crystal	system	method	remark	E_b/n relative to isolated adatoms (positive = attractive) [eV]
Ir_4 on fully CH3-terminated Si(111) (one CH3 on each top Si atom)	minimum-energy configuration found, non-reacted with the surface	HSE06+D3(BJ)//r2SCAN+rVV10	the same calculation in r2SCAN+rVV10 missed its lab check; may include a change of the surface itself; an atom lies within the surface; includes the cost of raising sunken adatoms to the surface; rests on an intact structure that is metastable against reacting with the surface	-0.30